DFT results

Crystal	Symmetry	Case	Method	Remark	Result	measured
Nb6Ta2Ti	No. 12	-	PET-MAD-S 1.6 (machine-learned potential)	-	incompressibility 118 GPa	-
NbTiY2Si2	No. 115	Ti_Nb^{0} center, simulation box of 24 atoms	mBEEF	doubtful: the cells may be in different spin or electronic states, so their differences needn't come from the stated change	spin polarization near EF 24.15 %; total magnetic moment per cell 1.1 μ_B	-
anatase (TiO2)	-	(110) slab, 4.0 Å thick film	PBEsol	-	γ_surf 1.59 J/m^2	TiO2 (anatase, I41/amd): mean surface energy 0.74 J/m² (anhydrous surface)
ZrP2O6F2	No. 164	nanosheet, 3-layer stack	HSE06+D3	-	calculated E_gap 6.12 eV	-
Zr4TiAl3	Fmmm	-	PBEsol	doubtful: the cell and its end members may not have kept one structure	energy relative to the composition-weighted average of Ti5Al3 and Zr5Al3 in their Fmmm forms -15.23 meV/atom	-
CdZn3Hg2S2Se4	No. 1	-	LDA	-	V/N 23.5 Å³ per atom	-
Rb2NaMnF6	-	(100) film, about 12 Å thick, with Cl for the outermost F	HSE12	-	E_vac − E_VBM 6.86 eV	-
InSb2Se3	No. 164	V_Sb^{0} center (3-fold site), simulation box of 48 atoms	r2SCAN+D3(BJ)	doubtful: the moment doesn't fit the electron count, so bands are partly filled on this k-mesh	calculated HOMO-LUMO gap 0.000 eV	-